We ran r2SCAN ΔSCF on r2SCAN+rVV10 geometries on a Cl atom (in Cl3Hf; bonded to Hf) of reacted HfCl4 (split into Cl3Hf (on Ga and O) and Cl (on Ga)) on bare β-Ga2O3(010) (coverage 0.73 per nm²) (remark: its lab check passed, but had no case like this; the surface is metastable, as it has a lower form; other products may be lower) and found that its binding energy Eb of the chlorine 2p3/2 level with respect to the vacuum level of the surface without adsorbates (calibrated to one measured line) is 203.72 eV.
We ran RPBE ΔSCF on r2SCAN+rVV10 geometries on a Cl atom (bonded to W, and to Ir of the surface; Cl-W 2.55 Å, Cl-surface Ir 2.40 Å; one of 2 alike) of intact adsorbed WOCl4 on bare Ir(111) (coverage 0.98 per nm²) (remark: its lab check passed, but had no case like this; partly dissociated, with a bond stretched by over 18%; at best metastable, as a reacted form is lower) and found that its BE(Cl 2p3/2) relative to the Fermi edge with single-line experimental calibration is 198.28 eV.
When a Cl atom (bonded to Hf, and to Hf of the surface; accepting an H bond from N; one of 2 alike) of intact adsorbed HfCl4 on amino-functionalized (001) facet of monoclinic-phase HfO2, carrying 3.8 NH2 bridges and 3.8 OH bridges per nm² (adsorption density 0.95 nm⁻²) is calculated with r2SCAN ΔSCF on r2SCAN+rVV10 geometries (remark: its lab check passed, but had no case like this; the surface is metastable, as it has a lower form), the binding energy Eb of the chlorine 2p3/2 level with respect to the vacuum level of the surface without adsorbates (calibrated to one measured line) is 203.13 eV.
We ran HSE06 ΔSCF on r2SCAN+rVV10 geometries on a Cl atom (bonded to 2 Zn of the surface) of reacted SiMe3Cl (split into C3H9Si (on O) and Cl (on Zn)) on clean wz-ZnO(10-10) surface (adsorption density 0.75 nm⁻²) (remark: its lab check passed, but had no case like this; other products may be lower) and found that its binding energy Eb of the chlorine 2p3/2 level with respect to the vacuum level of the surface without adsorbates (calibrated to one measured line) is 203.70 eV.
We ran PBEsol ΔSCF on r2SCAN+rVV10 geometries on a Cl atom (bonded to 3 Rh of the surface; one of 2 alike) of the adsorbed product of the step TiCl3* → TiCl2* + Cl* (earlier: TiCl4 dissociates at its bond to Cl) on clean Rh(111) (adsorption density 1.01 nm⁻²) (remark: its lab check passed, but had no case like this; the product may have lower forms) and found that its BE(Cl 2p3/2) relative to the Fermi edge with single-line experimental calibration is 198.70 eV.
When a Cl atom (in Cl5Si2; bonded to Si; one of 5 alike) of the adsorbed product of the step O-H* + Si2Cl6 → O-Si(SiCl3)Cl2* + HCl (SiCl3 = trichlorosilyl) on hydroxylated anatase TiO2(001), with 4.7 terminal OH per nm² (coverage 0.78 per nm²) is calculated with r2SCAN ΔSCF on r2SCAN+rVV10 geometries (remark: its lab check passed, but had no case like this; the real surface's full reconstruction is left out; the product may have lower forms), the binding energy Eb of the chlorine 2p3/2 level with respect to the vacuum level of the surface without adsorbates (calibrated to one measured line) is 205.32 eV.
When a Cl atom (in Cl2MoO2; bonded to Mo; one of 2 alike) of reacted MoO2Cl2 (turned into BrCl2MoO2 (with Br from the slab, on Si)) on silicon (100) surface in the 2×1 reconstruction with one bromine atom bonded to each dimer atom (adsorption density 0.85 nm⁻²) is calculated with PBEsol ΔSCF on r2SCAN+rVV10 geometries (remark: its lab check passed, but had no case like this; other products may be lower; less sure, as electrons probably drifted into a level that the hole pulls down), the binding energy Eb of the chlorine 2p3/2 level with respect to the vacuum level of the surface without adsorbates (calibrated to one measured line) is 203.46 eV.
When a Cl atom (in ClF, which has no bond to the surface; bonded to F; accepting 2 H bonds from N) of reacted ClF3 (split into ClF2 (with no bond to the surface) and F (on H)) on AlN(0001), with NH2 on three in four of the top Al atoms and NH3 on the rest (coverage 1.00 per nm²) is calculated with r2SCAN ΔSCF on r2SCAN+rVV10 geometries (remark: its lab check passed, but had no case like this; the slab has an unscreened polarization field; the slab's own field lowers the top's lines by roughly 0.55 eV against the substrate's; other products may be lower; less sure, as electrons probably drifted into a level that the hole pulls down), the binding energy Eb of the chlorine 2p3/2 level with respect to the vacuum level of the surface without adsorbates (calibrated to one measured line) is 204.34 eV.